DFT results

## BaVO2(SeO3)F [Pbca]
r2SCAN+SOC results
valence spin splitting: 0.00 meV
valence spin splitting coefficient α: 0.00 eV Å
conduction spin splitting: 0.00 meV
conduction spin splitting coefficient α: 0.00 eV Å